When CaY2HfSe6 (C2) is calculated with r²SCAN, the formation energy from the elements is -2.02 eV atom⁻¹.
When triclinic yttrium ruthenium vanadium oxide YRuVO₆ (P1̄, #2) is calculated with r²SCAN+rVV10, the formation energy from the elements is -2.58 eV atom⁻¹.
We ran r²SCAN+rVV10 on triclinic lanthanum niobium fluoride LaNbF₇ (P1̄, #2) and found that its formation energy from the elements is -3.83 eV atom⁻¹.
We ran r²SCAN on L10 PdFe (P4/mmm, #123) and found that its formation energy from the elements is -0.12 eV atom⁻¹.